MACE-MPA-0 (machine-learned potential) predicts that Cd5HgS3Se3 in P3m1, no. 156 (remark: without LO-TO splitting) has a highest Γ-point phonon frequency of 263 cm^-1.
PW91 gives Au9Ag2CuIn3 in P3m1, no. 156 a calculated energy band gap of 0.0 eV.
r2SCAN meta-GGA predicts that ordered Cd0.8Hg0.2Se in I-4m2, no. 119 (biaxially strained by +1% in the (100) plane) has a mean atomic volume of 29 Å³ per atom.
r2SCAN0 gives calcium telluride in P63/mmc, no. 194 a calculated lowest direct band-gap energy E_dir of 4.071 eV.
LAK predicts that Ti2TaVC4 in C2/m (remark: doubtful: it includes the strain energy of another functional's geometry) has a formation energy per atom of -0.8 eV atom⁻¹.
vdW-DF-C09 gives ordered Sn0.5Ge0.5 in Imm2, no. 44 (biaxially strained by +1% in the (001) plane) a density of states N(E) averaged over approximately EF ± 0.2 eV of 0.062 states/eV per atom.
PET-OMat-S (machine-learned potential) predicts that IrCo3GeSi3 in R3, no. 146 has a mean atomic volume of 12 Å³ per atom.
r2SCAN meta-GGA predicts that Li2MgZrO4 in I-4m2, no. 119 (uniaxial strain ∥ [001]: +1.6%, transverse dimensions constant) has a calculated energy band gap of 3.7 eV.
r2SCAN meta-GGA predicts that W2CoPt in Pmm2 has a mean atomic volume of 14 Å³ per atom.
HSE06@PBE predicts that alumotantite (aluminum tantalate) (biaxially strained by -2% in the (100) plane) (remark: doubtful: the k-points may have missed a band edge, or a crossing of bands) has a calculated energy band gap of 5.3 eV.
GGA-PBE gives ordered Ga1.5Al0.5O3 in Cm, no. 8 (under 8 GPa) a unit-cell parameter a of 12.12 Å, a b lattice parameter of 3.018 Å, a c-axis lattice parameter of 5.756 Å, a D_calc of 5.388 g/cm3, a mean nearest-neighbour distance of 1.831 Å and a minimum first-shell distance around Al of 1.772 Å.
TPSS predicts that HfTeF2 in P4/mmm (+1% biaxial strain in the (001) plane) has a calculated lowest direct band-gap energy E_dir of 0.341 eV.